According to PBEsol+D3, CsKTl2Se4 (I422) (I422 site ordering, fraction of unlike pairs = 33%) (remark: doubtful: it includes the strain energy of another functional's geometry) has a ΔEf of -0.79 eV/atom. According to DFT-HSE06, Rh5Cu2 (Immm) (remark: doubtful: it includes the strain energy of another functional's geometry) has a ΔEf of 0.06 eV/atom. According to optPBE-vdW, PtRuF6 (P312) (remark: doubtful: it includes the strain energy of another functional's geometry) has a ΔEf of -1.47 eV/atom. According to DFT-r2SCAN, Ca6AlSnO2 (Fm-3m) has a ΔEf of -1.60 eV/atom. At the DFT-PBEsol level, CdZnTe2 (P3m1) shows a ΔEf of -0.37 eV/atom. According to DFT-PBEsol, Zr4VB3N2 (R-3m) has a ΔEf of -1.07 eV/atom. At the DFT-PBEsol level, Co9AuSn2 (P-3m1) shows a ΔEf of 0.16 eV/atom. According to PET-MAD-S 1.6 (machine-learned potential), CsK3Cl8F4 (I4/mmm) has a ΔEf of -1.54 eV/atom. At the DFT-HSE06 level, ZrVPt2Se8 (P2/m) (remark: doubtful: it includes the strain energy of another functional's geometry) shows a ΔEf of -0.77 eV/atom. According to SevenNet-l3i5+D3(BJ) (machine-learned potential), La2CF2 (R-3m) has a ΔEf of -2.30 eV/atom. At the DFT-r2SCAN level, Hf3Co4Ge4 (Immm) shows a ΔEf of -0.53 eV/atom. According to MS-B86bl, YAu2SnAl (P4/nmm) has a ΔEf of -0.73 eV/atom.